Simulation summary

homogeneous gas reaction in which WOCl4 and SiH2Cl2 swap ligands to yield WH(O)Cl3 and SiHCl3 by PBE0-D3(BJ)//ωB97X-D3(BJ) (remark: not checked against measurements) → ΔH‡(298 K) relative to separated reactants on the singlet surface 64.4 kJ/mol
gas-phase reaction CH3N(CH3)CH2CHNCH3 → HN(CH3)2 + CH2CHNCH2 by ωB97M(2)//PBE0-D3(BJ) (remark: the same calculation in ωB97M-V missed its lab check on main-group barriers) → activation enthalpy at 298 K (one step) 309.8 kJ/mol
gas-phase reaction AlH2(CH3CH(CH3)O) → AlH2(CH3) + CH3CHO by CCSD(T)//PBE0-D3(BJ) (remark: the same calculation in ωB97M-V missed its lab check on main-group barriers; the saddle lies below the separated products) → activation enthalpy at 298 K (one step) 166.2 kJ/mol
gas-phase oxidative addition of NH3 to IrCl3 to form IrH(NH2)Cl3 by PBE0-D3(BJ)//ωB97X-D3(BJ) (remark: the same calculation in ωB97M-V missed its lab check on activation energies; spin-contaminated; strong spin-orbit coupling is left out) → ΔH‡(298 K) relative to separated reactants on the singlet surface -5.0 kJ/mol
gas-phase reaction Hf(MeCp)2Me(OMe) + HF → Hf(MeCp)MeF(OMe) + MeCpH by r2SCAN-D4//PBE0-D3(BJ) (remark: not checked against measurements; the barrier from the reactants' complex may be much higher) → apparent enthalpy barrier of the single step at 298 K, relative to infinitely separated reactants 24.7 kJ/mol
the gas-phase reaction Zn(NHMe)2 → ZnH(NHMe) + HN=CH2 by ωB97M-V//PBE0-D3(BJ) (remark: not checked against measurements) → enthalpy of activation at 298 K (one step) 179.3 kJ/mol, Gibbs free energy of activation at 298 K and 1 bar (one step) 183 kJ/mol, Gibbs free energy of activation at 500 K and 1 bar (one step) 185 kJ/mol, Gibbs free energy of activation at 700 K and 1 bar (one step) 186 kJ/mol
protonolysis reaction Al(CH3)3(g) + H2O2(g) → Al(CH3)2(OOH)(g) + CH4(g) by ωB97M-V//ωB97X-D3(BJ) (remark: this method missed its lab check on activation energies) → ΔH‡(298 K) relative to separated reactants on the singlet surface -9.9 kJ/mol
gas-phase oxygen atom transfer reaction WOCl4 + CO → WCl4 + CO2 by PBE0-D3(BJ)//ωB97X-D3(BJ) (remark: the same calculation in ωB97M-V missed its lab check on activation energies; part of the path wasn't followed, so the barrier may be higher; a far lower saddle may exist; strong spin-orbit coupling is left out) → ΔH‡(298 K) relative to separated reactants on the singlet surface 128.8 kJ/mol
gas-phase reaction BH2I → BI + H2 by rev-vdW-DF2//PBE0-D3(BJ) (remark: the same calculation in ωB97M-V missed its lab check on main-group barriers) → activation enthalpy at 298 K (one step) 337.0 kJ/mol
gas-phase reaction InH2(vinyl) → InH3 + C2H2 by r2SCAN-D4//PBE0-D3(BJ) (remark: not checked against measurements) → enthalpy of activation at 298 K (one step) 197.1 kJ/mol
addition RuOF4(g) + H2O(g) → Ru(OH)2F4(g) by r2SCAN-D4//ωB97X-D3(BJ) (remark: not checked against measurements; spin-contaminated) → enthalpy of activation at 298 K (triplet pathway, from separated reactants) 73.5 kJ/mol
gas-phase reaction ZrCp2Me2 + NH3 → ZrCp2Me(NH2) + CH4 by r2SCAN-D4//PBE0-D3(BJ) (remark: not checked against measurements; the barrier from the reactants' complex may be much higher) → apparent enthalpy barrier of the single step at 298 K, relative to infinitely separated reactants 58.3 kJ/mol